Formula & Theory & Remark & Log10 of the forward rate constant in s⁻¹ (200 °C, per site at unit coverages) & Log10 of the forward rate constant in s⁻¹ (300 °C, per site at unit coverages) & Log10 of the forward rate constant in s⁻¹ (400 °C, per site at unit coverages) & Log10 of the backward rate constant in s⁻¹ (300 °C, per site at unit coverages) \\
\hline
reaction Mo(N(CH3)2)4* + H* → Mo(N(CH3)2)3* + HN(CH3)2* on Mo(321) & harmonic transition-state theory on rev-vdW-DF2 & this method missed its lab check on barriers; the barrier may be far too high, as the path may not begin at the reactant's lowest pose; only an estimate, as no saddle converged; further bonds break past the saddle & 3.6 & 5.2 & 6.3 & -3.6 \\
surface reaction CH$_{3}$C(CH)CHC(CH$_{2}$)CH$_{2}$(ads) + O(ads) → CH$_{3}$C(C)CHC(CH$_{2}$)CH$_{2}$(ads) + OH(ads) on Ru(10-15) & harmonic transition-state theory on r2SCAN+rVV10//rev-vdW-DF2 & the same calculation in rev-vdW-DF2 missed its lab check on barriers & 2.7 & 4.5 & 5.8 & 0.4 \\